Task: estimate the PET-OMAD-S (machine-learned potential) result for Si substituting for P (next to 4 In) in In2AlN2P [Pm] (1 in 4).
Answer: ΔE_sub 1.50 eV

Task: estimate the r²SCAN+rVV10 result for a two-dimensional crystal of monoclinic HPbOI [No. 12] (1L).
Answer: EA 2.93 eV

Q: What does PBEsol+DMFT give for the (010) surface of Ni5Ge [Cmmm] (10.4 Å film)?
A: The largest long-lived d-shell local moment in the paramagnetic state is 0.324 μB, the largest unscreened (instantaneous) d-shell local moment is 1.015 μB and the mass enhancement factor is 1.996.

Q: What does revPBE0 give for silicon-site vanadium in orthorhombic Cu₂CdSiS₄ [No. 31] (1 out of 4)?
A: The calculated electronic gap between occupied and empty levels is 1.971 eV, the M_tot per cell is 1 μB and the maximum site-projected spin moment is 1.116 μB.

Q: What does r2SCAN meta-GGA give for tetragonal TiAu₂ [No. 139]?
A: The density of states N(E) averaged over approximately EF ± 0.4 eV is 0.509 states/eV per atom, the spin polarization near EF is 42.89 % and the maximum site-projected spin moment is 0.473 μB.

Task: estimate the DFT (PBEsol) result for Ta5Mo3 [Pmm2].
Answer: density of states N(E) averaged over approximately EF ± 0.4 eV 0.865 states/eV per atom

Q: What does HSE06 hybrid DFT give for zirconium-site molybdenum in tetragonal Zr₂Rh₂Au [No. 127] (1 out of 12)?
A: The density of states N(E) averaged over approximately EF ± 0.4 eV is 0.490 states/eV per atom.

Task: estimate the r2SCAN meta-GGA result for hexagonal ZrNiGe(112̄0) surface [No. 186] (8.1 Å thick film).
Answer: surface energy σ 2.22 J m-2

Q: What does HSE06 hybrid DFT give for orthorhombic Sc₃GaO₆ [No. 36]?
A: The length of lattice vector a is 8.278 Å, the unit-cell parameter b is 10.43 Å and the c lattice constant is 5.110 Å.

Task: estimate the HSE06 hybrid DFT result for the (001) surface of K2IrCl2Br4 [C2/m] (11.7 Å film).
Answer: valence band maximum below the vacuum level 6.79 eV

Task: estimate the DFT-LDA result for orthorhombic GaAl₃As₃Sb [No. 38] (remark: doubtful: it includes the strain energy of another functional's geometry).
Answer: formation energy -0.31 eV/atom

Task: estimate the BEEF-vdW result for orthorhombic Hf₂Fe₂Ir₄CoNi₃Ga₄ [No. 42] (remark: doubtful: it includes the strain energy of another functional's geometry).
Answer: formation energy -0.43 eV/atom